Calculated properties

formula & symmetry & method & cell volume per atom [Å3/atom] \\
\hline
Li3PS4 & #161 & r²SCAN & 19.5 \\
SmTbMn2O6 & #31 & r²SCAN+U+rVV10 & 11.5 \\